Formula; Case; Functional; Density of states within about 0.2 eV of the Fermi energy [states/eV per atom]
Cr3Si-type Ti3Pt; [111] axis strained uniaxially by -1.5%; DFT-LDA; 1.244